Simulation summary

| compound | space group | case | theory | remark | result |
|---|---|---|---|---|---|
| gas-phase protolysis Ir(EtCp)(cod) + HCOOH → Ir(HCOO)(cod) + EtCpH | - | EtCpH: 1-ethylcyclopentadiene, cod: 1,5-cyclooctadiene | r2SCAN-D4//ωB97X-D3(BJ) | the same calculation in ωB97M-V missed its lab check on transition metals' reaction enthalpies | reaction enthalpy at 298 K 74.9 kJ/mol |
| bare Co(0001) | - | reaction MoCl3* → MoCl2* + Cl* (further dissociation; following MoCl5 → MoCl4* + Cl* and then MoCl4* → MoCl3* + Cl*; the grafted Mo is bonded to five Co of the surface), 0.84 nm² cell | r2SCAN+rVV10 | the initial surface has a lower form; the reference surface isn't in its lowest form | zero-point correction to the reaction energy -0.01 eV |
| diamond cubic Si | Fd-3m | N on Si's site, charge +1, no free-carrier scattering, 1e20 defects/cm³ | r2SCAN + T-matrix and Boltzmann transport | this method missed its lab check on dopants that give free carriers | lattice thermal conductivity at 300 K (with only the defect's mass change) 149 W/(m K); lattice thermal conductivity at 300 K (with only the defect's force-constant change) 125 W/(m K) |
| the reaction cyclo[CH2CHCHCHCHCH]* → C6H6* + H* on Ir(211) | - | - | RPBE//rev-vdW-DF2 | not checked against measurements | reaction energy (each species adsorbed separately) -0.36 eV |
| cubic La2O3 | Ia-3 | interstitial H | HSE06 | this charge state isn't settled | distance from the H atom to its nearest neighbour, O (charge +1) 0.97 Å; distance from the H atom to its nearest neighbour, La (charge -1) 2.44 Å |
| gas-phase reaction TaF4(NiPr2) → TaF4 + NiPr2 | - | - | a collision-limit estimate on ωB97M-V//PBE0-D3(BJ) | not checked against measurements | log10 of an upper bound on the high-pressure rate constant in s⁻¹ (200 °C) -19.1; log10 of an upper bound on the high-pressure rate constant in s⁻¹ (300 °C) -12.3; log10 of an upper bound on the high-pressure rate constant in s⁻¹ (400 °C) -7.5 |
| CH3NH(ads) → CH3N(ads) + H(ads) on the Ru(0001) surface | - | - | RPBE//rev-vdW-DF2 | - | activation barrier from the adsorbed reactant 0.66 eV |
| gas-phase reaction SbH2(OiPr) → SbH3 + Me2CO | - | - | PBE0-D3(BJ) | - | magnitude of the transition state's imaginary frequency 922 cm-1; C-H distance in the transition state (breaking bond) 1.385 Å; Sb-O distance in the transition state (breaking bond) 2.291 Å; Sb-H distance in the transition state (forming bond) 1.888 Å |